{"compound": "diamond cubic Si", "system": "Cu_i, uncharged, spin magnetic moment 1 μ_B", "method": "DFT-PBEsol", "remark": "sensitive to a small gap between the defect's levels", "on-site force constant of Cu (in any direction) [eV/Å²]": 2.9}